1. FePtCo₆ (space group P4/mmm), applied [001]–[100] shear of +3.6%: GGA-PBEsol mean distance to the nearest neighbour 2.439 Å, shortest distance from Co to its first shell of neighbours 2.411 Å, longest distance from Co to its first shell of neighbours 2.597 Å
2. CdZn3S4 (space group P3m1), +1.5% biaxial strain in the (10-10) plane, other dimensions held: GGA-PBE mean distance to the nearest neighbour 2.404 Å, shortest distance from Zn to its first shell of neighbours 2.377 Å, longest distance from Zn to its first shell of neighbours 2.415 Å
3. CaRh₂O₄ (space group Fd3̄m), applied [001]–[110] shear of +3%: GGA-PBE mean distance to the nearest neighbour 2.096 Å, shortest distance from O to its first shell of neighbours 2.072 Å, longest distance from O to its first shell of neighbours 2.250 Å
4. 1T-hafnium(IV) selenide (space group P3̄m1), [112̄0] axis strained by -1.5%, remaining dimensions unchanged: PBE+D3(BJ) mean distance to the nearest neighbour 2.660 Å, shortest distance from Hf to its first shell of neighbours 2.660 Å, longest distance from Hf to its first shell of neighbours 2.670 Å
5. zinc silicon nitride (space group P3m1), applied [112̄0]–[11̄00] shear of +0.75%: GGA-PBE mean distance to the nearest neighbour 1.794 Å, shortest distance from Zn to its first shell of neighbours 1.955 Å, longest distance from Zn to its first shell of neighbours 2.118 Å
6. Ti₂TaHfSi₄ (space group Pmmm), (001)-plane biaxial strain: +2%, cell clamped out of plane: GGA-PBEsol mean distance to the nearest neighbour 2.636 Å, shortest distance from Hf to its first shell of neighbours 2.678 Å, longest distance from Hf to its first shell of neighbours 2.965 Å
7. Rb₂SBr₃I₃ (space group R3m), applied [0001]–[11̄00] shear of +4.5%: GGA-PBEsol mean distance to the nearest neighbour 2.832 Å, shortest distance from I to its first shell of neighbours 2.667 Å, longest distance from I to its first shell of neighbours 2.668 Å
8. LaLuAl2O6 (space group Imm2), -1.5% biaxial strain in the (100) plane, other dimensions held: GGA-PBEsol mean distance to the nearest neighbour 1.952 Å, shortest distance from La to its first shell of neighbours 2.305 Å, longest distance from La to its first shell of neighbours 2.469 Å
9. HfSnSe₄, 2D form: GGA-PBEsol mean distance to the nearest neighbour 2.672 Å, height between the outermost atoms 3.176 Å, lattice constant a 3.701 Å, lattice constant b 6.653 Å, mean distance from the Se site to its 3 nearest neighbours 2.693 Å
10. tantalum disulphide, 2D form, biaxial in-plane strain ε = -1%: GGA-PBE mean distance to the nearest neighbour 2.474 Å, height between the outermost atoms 3.148 Å, shortest distance from Ta to its first shell of neighbours 2.474 Å, longest distance from Ta to its first shell of neighbours 2.474 Å
11. TiTa2IrCo8 (space group Cm), +2% biaxial strain in the (001) plane, other dimensions held: GGA-PBE mean distance to the nearest neighbour 2.568 Å, shortest distance from Ta to its first shell of neighbours 2.572 Å, longest distance from Ta to its first shell of neighbours 2.677 Å
12. Pd₂SnGe (space group Pmn2₁), [100] axis strained by -3%, remaining dimensions unchanged: r²SCAN mean distance to the nearest neighbour 2.564 Å, shortest distance from Sn to its first shell of neighbours 2.668 Å, longest distance from Sn to its first shell of neighbours 3.078 Å
13. dibismuth tritelluride, 2D form, biaxial in-plane strain ε = +1%: GGA-PBE mean distance to the nearest neighbour 3.133 Å, height between the outermost atoms 7.493 Å, shortest distance from Bi to its first shell of neighbours 3.093 Å, longest distance from Bi to its first shell of neighbours 3.294 Å
14. dinickel boride (space group I4/mcm), at the lattice parameters of Fe₂B: LDA mean distance to the nearest neighbour 2.075 Å, mean distance from the Ni site to its 15 nearest neighbours 2.417 Å
15. HfZrO4 (space group I41/a), +1% uniaxial strain along [001], other dimensions held: GGA-PBE mean distance to the nearest neighbour 2.061 Å, shortest distance from O to its first shell of neighbours 2.058 Å, longest distance from O to its first shell of neighbours 2.079 Å
16. Au₃AgSb (space group P2/m), at the lattice parameters of Au₃InSb: GGA-PBEsol mean distance to the nearest neighbour 2.796 Å, mean distance from the Ag site to its 11 nearest neighbours 3.103 Å